When an In atom (bonded to 5 O and 1 H; to 6 O without the defect; 2.14 Å from the defect) at an O vacancy holding one H (charge +1; as H on metal; the missing O was bonded to 3 In; nearest metals In at 1.9 Å, In at 2.3 Å, In at 2.4 Å, In at 3.4 Å and In at 4.0 Å) in a-In$_2$O$_3$ is calculated with r2SCAN (remark: such values missed their lab check, which had only other elements; a learned potential made the glass), the C_Q(¹¹⁵In) is -335 MHz and the asymmetry η$_Q$ of the quadrupole coupling tensor is 0.88. We ran r2SCAN on an In atom (bonded to 4 O; 3.86 Å from the defect) at an O vacancy holding one H (charge +1; as H on metal; the missing O was bonded to 1 Ga and 3 Zn; nearest metals Ga at 1.7 Å, Zn at 2.0 Å, Zn at 2.3 Å, Zn at 2.6 Å and Ga at 3.8 Å) in amorphous InGaZnO4 of low density (4.75 g/cm³) (remark: such values missed their lab check, which had only other elements; a learned potential made the glass) and found that its C_Q(¹¹⁵In) is 159 MHz and its asymmetry η$_Q$ of the quadrupole coupling tensor is 0.78.